| Compound | Space group | Case | Theory | Remark | Result |
|---|---|---|---|---|---|
| Ga2AlBP4 | P3m1 | +3% biaxial strain in the (10-10) plane | HSE06 | - | theoretical E_g (direct) 1.233 eV; ΔE vs. the undeformed cell 22.07 meV per atom; average of the two in-plane principal stresses (tension taken as positive) 6.204 GPa |
| CaSrGaSi | Amm2 | - | PET-MAD-S 1.6 (machine-learned potential) | - | lowest zone-centre optic mode frequency (negative when imaginary) 114.9 1/cm |
| ordered Ta2Al0.5Ga0.5 | I422 | - | LDA | - | theoretical bandgap 0.00 eV |
| L21 TiFe2Ge | - | - | SCAN | - | ΔE_f -0.48 eV atom⁻¹ |
| BaSrY4O8 | F-43m | - | PBEsol | - | polycrystalline longitudinal elastic wave velocity v_l 5.726 km s⁻¹; transverse sound velocity v_t of the polycrystalline aggregate 2.728 km s⁻¹; Debye temperature Θ_D from the average sound velocity 356.6 K |
| half-Heusler MgPtSb | F-43m | - | HSE12s | - | theoretical bandgap 0.00 eV |
| Rb4NaH5 | R-3m | - | PBEsol | without LO-TO splitting | highest Γ-point phonon frequency 773 1/cm |
| Mo2SeTe3 | Pm | +1.5% uniaxial strain along [100] | r²SCAN+D3(BJ) | - | longest Se bond length in the first coordination shell 2.529 Å; avg. transverse strain ε_T -0.665 % |
| LaF2I | R-3m | - | PBEsol+D3 | without LO-TO splitting | highest Γ-point phonon frequency 366 1/cm |
| W4VRu | P4/mmm | - | r2SCAN | - | density 16.23 g/cm3; average nearest-neighbour interatomic distance 2.690 Å; a 3.111 Å; c lattice constant 9.380 Å; average W-site bond length (14 nearest neighbors) 2.876 Å |
| EuY2O4I | P4/mmm | on the lattice of EuSb2O4I | r2SCAN | - | largest local magnetic moment (spin contribution) 6.053 μ_B |
| CaMgPd6 | P4/mmm | - | SCAN | - | density of states within about 0.2 eV of the Fermi energy 0.846 states/eV per atom |